Simulation summary

According to DFT-HSE06, a regular Si-Si bond with added 2 H near the interface of nitrided SiO2 on Si(001) (1.2 Å into the Si from interface 1) (remark: one site in one model; shallow levels aren't counted) has a stable charge state throughout the Si band gap of 0.00 e.